OH/H-terminated Ge(100)-(2×1) (one of each per dimer, all OH on the same side of the dimer row), band of the Hf-N stretch of N bonded to two C and Hf (mixed with the rock of CH3 bonded to N; skeletal bend at N bonded to two C and Hf; the 2nd highest in wavenumber of 3 such; one mode per cell) at the reacting site after the step O-H* + Hf(NEtMe)4 → O-Hf(NEtMe)3* + HNEtMe, 1.3 nm² cell / r²SCAN+rVV10 (remark: not checked against measurements; this method's intensities are noisy on Si and Ge, and weak ones by twofold or more; the product may have lower forms) / surface-normal component of the infrared intensity per cell: 0.0 km/mol
the (210) twin boundary in monoclinic ZrO2 / DFT (r2SCAN) (remark: not checked against measurements) / W_sep referenced to bulk-cut surfaces after relaxation: 1.87 J m⁻² / single-crystal cleavage work parallel to the boundary planes: 3.53 J m⁻²
a-Ga-Zn-O (cation ratio Ga:Zn = 2:1), O atom (bonded to 2 Ga and 1 Zn; 2.79 Å from the defect) at an O vacancy holding two H (charge 0; as two H on metals; the missing O was bonded to 3 Ga; nearest metals Ga at 1.6 Å, Ga at 2.2 Å, Ga at 3.1 Å, Zn at 3.2 Å and Ga at 3.3 Å) / DFT (r2SCAN) (remark: not checked against measurements; a learned potential made the glass; with the core hole its sign may differ) / initial-state contribution to the O 1s binding energy shift from the average over O atoms in the defect-free film: 0.25 eV / initial-state O 1s core-level binding energy shift relative to the same atom in the defect-free structure: 0.08 eV
Ti(CH3)Cl3* + SiH3* → Ti(CH3)Cl2* + SiH3Cl* step on the (111) surface of C54-phase TiSi2 with Si termination / rev-vdW-DF2 (remark: this method puts whole depositions too far uphill; a pose that displaces a surface atom is lower; a pose with a barely broken bond is lower) / energy of reaction with all species adsorbed separately: 0.61 eV